First-principles data

r²SCAN on PBEsol geometries gives randomly placed Ni atoms on Al sites in aluminum (Al) [Fm-3m] (concentration of 12.0 per 100 host sites) an approx. Al share of PDOS(E_F) of 50 % and an approx. Ni share of PDOS(E_F) of 50 %. r2SCAN gives an O atom (bonded to 3 In and 1 Zn; 3.14 Å from the defect) at interstitial H (charge +1; as a hydroxyl; nearest metals Zn at 2.4 Å, In at 2.6 Å, In at 2.8 Å, In at 2.8 Å and In at 3.4 Å) in amorphous indium zinc oxide with an atomic In:Zn ratio of 2:1 (remark: not checked against measurements; a learned potential made the glass; includes a lasting rearrangement of the glass; without the cell's charged background, about 0.2 eV higher per unit of positive charge; with the core hole its sign may differ) an initial-state O 1s binding energy relative to the average for oxygen in the defect-free film of 0.25 eV and an O 1s binding energy shift in the initial-state approximation, relative to the same atom without the defect of 0.27 eV. HSE06 ΔSCF on r²SCAN+rVV10 geometries gives an O atom (in Cl2HOV; bonded to H and V; donating an H bond to O) of the adsorbed product of the step O-VCl3* + H2O → O-VCl2(OH)* + HCl (earlier: VCl4 binds at O-H and loses Cl as HCl) on (101) face of alpha-cristobalite SiO2 carrying 4.9 hydroxyls per square nanometre as single silanols (surface coverage 0.61 nm⁻²) (remark: its lab check passed, but had no case like this; the product may have lower forms) an E_B(O 1s) (adsorbate-free surface E_vac = 0, calibrated to one experimental line) of 537.51 eV and an O 1s relative binding energy (substrate line set to zero) of -0.44 eV. rev-vdW-DF2 predicts that a single Hf adatom on θ-TaN(0001) carrying a complete NH layer on the next N sites (remark: it has partly or wholly broken a bond of the surface; an idealized termination) has a shortest adatom–H bond length at the global-minimum site of 1.92 Å, a height above the topmost atom of the clean surface at the most stable adsorption site of 0.24 Å, a Bader charge q in the most favorable site of 2.09 e and a Hirshfeld spin moment (absolute value) of the adsorbed atom at its global-minimum adsorption site of 0.00 μB. r2SCAN predicts that Cd-doped GaAlAs2 (P-4m2, 6.25% of Ga sites substituted, 6.8×10²⁰ cm⁻³) (atomically ordered alloy, neutral dopants on a regular lattice, r2SCAN cell of the dopant-free crystal) (remark: not checked against measurements) has a SOC correction to E_V − E_F in a rigid-band model of the pristine host at equal hole density of 0.087 eV. HSE06 on r²SCAN geometries gives an O atom (bonded to 3 In and 1 Ga; 2.94 Å from the defect) at an O vacancy holding one H (charge -1; as H on metal; the missing O was bonded to 3 In and 1 Ga; nearest metals In at 2.1 Å, In at 2.2 Å, Ga at 2.5 Å, In at 2.7 Å and In at 3.6 Å) in amorphous indium gallium oxide with an atomic In:Ga ratio of 3:1 (remark: such values missed their lab check; a learned potential made the glass; it may ionize in a larger cell; metals trap two of the electrons, and in HSE06 such forms are almost never as stable as charge +1) a C_Q(¹⁷O) of 2.09 MHz. r2SCAN gives t-HfO2:In (P42/nmc) with 6.25% In on the cation sublattice and 1.56% charge-compensating V_O on the O sublattice (ε_xx = ε_yy = 0% referred to the polar phase's (111) plane, this phase's own lowest-energy orientation, one SQS realization, Hf30In2O63) (remark: the same calculation in r2SCAN+rVV10 missed its lab check; the tetragonal cell is distorted, and is tetragonal only on average) a film energy relative to the polar orthorhombic phase (Pca2_1) film of 50.3 meV per formula unit. RPBE on rescaled r²SCAN geometries gives a free-standing 0.2 nm thick (010) film of Ru2Si [Pnma] (conduction along [001] at 300 K, thickness of 1 atomic plane) (remark: not checked against measurements) a width-normalized ballistic conductance at ΔE_F = -0.2 eV of 2.49 G₀/nm, a width-normalized ballistic conductance at ΔE_F = -0.1 eV of 1.83 G₀/nm, a width-normalized ballistic conductance at ΔE_F = +0.1 eV of 0.803 G₀/nm and a width-normalized ballistic conductance at ΔE_F = +0.2 eV of 1.13 G₀/nm. r²SCAN+rVV10//rev-vdW-DF2 gives the reaction CCCH2O* + O* → CCCHO* + OH* on Ir(100) (remark: not checked against measurements) a Δ_rE for separately adsorbed species of -0.49 eV. HSE06 predicts that Ta on Hf's site next to interstitial H in HfZrO4 [Pc] (net spin 0 μB at charge -2 and 1 μB at charge -3) (remark: such barriers missed their lab check, and real ones can be far lower) has a classical barrier to electron trapping by the defect in charge state -2, from configuration-coordinate curves of 0.02 eV and an electron capture barrier from Marcus theory (initial charge state -2) of 0.03 eV. rev-vdW-DF2 on r²SCAN+rVV10 geometries predicts that the reaction Si-O + HCl → Si-Cl + H-O of one molecule with one Si-O bond in non-crystalline Zn2SiO4 (at one 1.63 Å bond chosen for a low-energy saddle point, where the Si under attack has 4 O neighbours and the leaving O has 1 Si and 2 Zn, its other bonds lying at 98° and 110° to this one) (remark: the same calculation in r2SCAN+rVV10 missed its lab check on reaction energies; a learned potential made the glass; other bonds change too; the search is unsure in glasses with a metal; the molecule splits at another bond first) has a Δ_rE relative to the infinitely separated molecule and glass, negative if exoergic of 1.60 eV. HSE06 ΔSCF on r²SCAN+rVV10 geometries predicts that a Cl atom (in AlCl2; bonded to Al; one of 2 alike) of the adsorbed product of the step O-H* + AlCl3 → O-AlCl2* + HCl on Ge(100)-(2×1), with one OH and one H on each dimer, and every OH on the same side of the row (coverage 0.78 per nm²) (remark: not checked against measurements; the product may have lower forms) has a Cl 2p3/2 binding energy minus that of Cl bonded to Al in gaseous AlCl3 of -2.77 eV. rev-vdW-DF2 predicts that atomic I adsorbed on Si-terminated MnP-type RhSi(011) (axes b < a < c) precovered with 20.2 Rh per nm² (1.58 nm² cell) has a shortest I–Rh bond length between adsorbate and surface of 2.67 Å. rev-vdW-DF2 gives HCHO* dissociation to CH2* + O* on CH2CHCHCH2/Ru(0001) with 2.0 CH2CHCHCH2 species/nm² (cell cross-section 1.02 nm^2) (remark: this method missed its lab check on clean surfaces' barriers; any barrier to entering the layer is left out) an energy of the activated complex relative to the reactant in the gas phase of -0.54 eV. CCSD(T)//ωB97X-D3(BJ) gives the protolytic elimination of HF from WOF2I2 + HI to form WOFI3 in the gas phase (remark: the same calculation in ωB97M-V missed its lab check on activation energies; its basis overbinds saddles with such heavy atoms, so the barrier is probably too low) a 298 K activation enthalpy for the singlet channel measured from the separated-reactant asymptote of 56.2 kJ/mol. HSE06 ΔSCF on r²SCAN+rVV10 geometries gives a C atom (in C2H6N; bonded to 3 H and N; 2.3 Å above the adsorbate-free surface's top heavy atom) of reacted Ti(NMe2)4 (split into C6H18N3Ti (on N and Si) and C2H6N (on Si)) on beta-Si3N4 (0001) (clean surface) (surface coverage 0.67 nm⁻²) (remark: not checked against measurements; the surface is metastable, as it has a lower form; other products may be lower) a C 1s core-level shift referenced to C with 3 H neighbours and one N neighbour in Ti(NMe2)4 vapour, averaged over 8 such atoms of 0.16 eV. r²SCAN molecular dynamics gives the recoil ejection of Mo from the surface of initially adsorbate-free Mo(110) slab with H added at an areal density of 14.3 nm⁻² (kick along the outward normal to Mo, 10 Mo-Mo and 3 Mo-H bonds to the surface, 1.08 Å below the highest atom, 0.84 nm² cell at 0 K, one trajectory at 8.582 eV recoil) an atomic-sphere magnetic moment of the Mo at t = 13.97 fs of 0.00 μB, an atomic-sphere magnetic moment of the Mo at t = 27.17 fs of 2.08 μB, an atomic-sphere magnetic moment of the Mo at t = 42.57 fs of 2.77 μB, an atomic-sphere magnetic moment of the Mo at t = 57.97 fs of 3.41 μB, an atomic-sphere magnetic moment of the Mo at t = 77.77 fs of 3.88 μB and an atomic-sphere magnetic moment of the Mo at t = 104.17 fs of 4.27 μB. r2SCAN predicts that an O atom (bonded to 1 Ga and 3 Zn; to 4 Zn without the defect; 2.68 Å from the defect) at an O vacancy with one H 2.2 Å away (charge -1; as H on metal; the missing O was bonded to 1 Ga and 3 Zn; the metals nearest to the vacant site are Ga at 1.5 Å, Zn at 1.7 Å, Zn at 1.8 Å, Zn at 2.0 Å and Ga at 3.3 Å) in amorphous gallium zinc oxide with an atomic Ga:Zn ratio of 1:1 (remark: not checked against measurements; a learned potential made the glass; metals trap two of the electrons; without the cell's charged background, about 0.2 eV higher per unit of positive charge; with the core hole its sign may differ) has an initial-state O 1s binding energy relative to the average for oxygen in the defect-free film of -0.28 eV and an O 1s binding energy shift in the initial-state approximation, relative to the same atom without the defect of -0.07 eV. BEEF-vdW on rev-vdW-DF2 geometries gives an ordered monolayer of the carboxylic acid C11H5F17O2 (R-COOH → RCOO* + H*, R = 1H,1H,2H,2H-perfluorodecyl, H* on a surface anion) on clean wz-ZnO(10-10) surface (molecules packed at 2.39 per nm², 2 to a cell) (remark: this kind of calculation missed its lab check; such changes were mostly too negative) a ΔΦ (vacuum level shift, no band bending) of 0.19 eV. DD-PBE0 on HSE06 geometries gives As on Si's site next to Cl on C's site in 4H-SiC [P63mc] (4H polytype, charge +1, spin 1/2, on the hexagonal site of C and the hexagonal site of Si, about Cs symmetry, nucleus: Si with 4 C at 1.89 to 1.90 Å, 2.65 Å from the atom with the most spin) a net spin within the atom's Voronoi cell of 0.052 electrons. LDA on r²SCAN+rVV10 geometries predicts that an unsupported (111) nanosheet comprising 6 cationic layers of orthorhombic Pca21-HfO2 (polarization along c, 1 OH⁻ added on the face P points toward and 1 H⁺ on the face it points away from, 2 Y replacing Hf with 1 O vacancy per 45 Å² cell, dopants in the middle of the film) (remark: not checked against measurements) has a solution energy with chemical potentials set by bixbyite-type Y2O3 and m-HfO2 of 0.265 eV per Y. r2SCAN gives an In atom (with a share of the trapped electrons; neighbours O at 2.14, 2.19 and 2.22 Å; nearest metal In at 2.86 Å; 1.79 Å from the defect) at an O vacancy (charge 0; the missing O was bonded to 3 In and 1 Zn; nearest metals In at 1.8 Å, In at 2.0 Å, Zn at 2.5 Å, In at 2.7 Å and In at 3.5 Å) in amorphous indium zinc oxide with an atomic In:Zn ratio of 1:3 (remark: such values missed their lab check, which had only other elements; a learned potential made the glass; it may ionize in a larger cell) a nuclear quadrupole interaction constant C_Q(¹¹⁵In) of -282 MHz and an EFG asymmetry parameter η of 0.66. LDA gives ZrSSe(S-Zr-Se)/HfSe2, halfway between AbC AcB and AbC BaC, ZrSSe on top and its atoms listed from the bottom (bottom-up stacking notation, uppercase anions, strained into a commensurate 1×1 cell) (remark: not checked against measurements; rough, as the gap is nearly or fully closed) a stacking energy with respect to AbC AcB of 8.04 meV per unit cell, an interlayer distance between facing atomic planes of 3.000 Å and a change in electrostatic potential from the bottom vacuum to the top vacuum of -103.2 mV. PBEsol on HSE06 geometries gives Vac_Ga-Zn_Ga in gallium nitride (GaN) (charge -1, spin 3/2, about C1 symmetry, nucleus: Ga with 4 N at 1.93 to 1.95 Å, 5.16 Å from the atom with the most spin) (remark: the sign means little, as η is near 1) an e²qQ/h for ⁶⁹Ga of -9.07 MHz. r²SCAN+rVV10 with HSE06 band edges gives interstitial H in Al2SbAs [P-4m2] (an ordered alloy) (remark: a lower state may be missing) a maximum stable charge state, q_max of 1 e and a q_min (lowest stable charge state) of -1 e. ωB97X-D3(BJ) predicts that the gas-phase adduct of YCl3 with HI preceding protonolysis to YCl2I and HCl (total electron spin 0) has a S − S(separated reactants) at 298 K and 1 bar of -109.5 J/(mol K) and a sum of Hirshfeld charges on the atoms of the first reactant of -0.33 e. r²SCAN+rVV10 gives the reaction O-H* + HfCp(NMe2)3 → O-Hf(C5H5)(NMe2)2* + HNMe2 (first ligand exchange) on hydroxylated hexagonal La2O3(0001), with 10.0 OH per nm² (slab area 1.20 nm² per cell) (remark: this method missed its lab check on barriers) a barrier height ΔE‡ referenced to the adsorbed reactant state of 0.30 eV, a TS energy relative to isolated reactants of -1.15 eV, an E_a,rev (from adsorbed products) of 0.81 eV and a largest energy rise from any state to any later state along the reaction coordinate, including product desorption of 0.30 eV. r2SCAN gives N_S-N_S in molybdenite (molybdenum disulfide) [P63/mmc] (2H polytype, at the measured lattice, charge 0, D3h symmetry, local vibrational mode: the 2nd highest of 4, 2-fold degenerate) (remark: the structure may be metastable in r2SCAN) a harmonic vibrational frequency of 675 cm^-1 and a harmonic LVM frequency (defect nitrogen pair as ¹⁵N¹⁵N instead of ¹⁴N¹⁴N) of 655 cm^-1. RPBE//rev-vdW-DF2 gives the reaction Al(acac)I* → Al(acac)* + I* on Al-terminated NiAl(100) (acac: acetylacetonate) (remark: this method puts whole depositions too far uphill) a Δ_rE for separately adsorbed species of 0.25 eV. harmonic transition-state theory on r²SCAN+rVV10//rev-vdW-DF2 predicts that the reaction Cu(hfac)(cod)* → Cu(CF3C(O)CC(CF3)O)(cod)* + H* on Al-terminated θ-CuAl2(001) precovered with 21.9 Cu per nm² (1.83 nm² cell, cod: 1,5-cyclooctadiene, hfac: hexafluoroacetylacetonate) (remark: the same calculation in rev-vdW-DF2 missed its lab check on clean surfaces' barriers; the barrier may be far too high, as the path may not begin at the reactant's lowest pose; counts from the reactant's rearranged layer; the top may be too high, as its layer is in a higher form than the reactant's; the layer is metastable; may be too fast, as any rise to the separated fragments isn't counted) has a log10 of the reaction probability per gas-surface collision at 300 °C of 0.0. ωB97X-D3(BJ) predicts that gaseous TiEt4 (name: tetraethyltitanium) has a ZPE of 6.941 eV. rev-vdW-DF2 gives the reaction HI* → H* + I* on Si-terminated NbSi2(10-12) precovered with 7.8 F per nm² (cell cross-section 1.53 nm^2) (remark: this method missed its lab check on clean surfaces' barriers; the layer has a lower arrangement that the search missed; the barrier may be too high, as the path starts above the reactants' lowest state; the surface itself rearranges; counts from the reactant's rearranged layer; the top may be too high, as its layer is in a higher form than the reactant's; any barrier to entering the layer is left out) an energy of the activated complex relative to the reactant in the gas phase of 0.23 eV.